DFT results

## Y₅SiTe₅ (C2/m)
r2SCAN+rVV10 results
bulk modulus: 54 GPa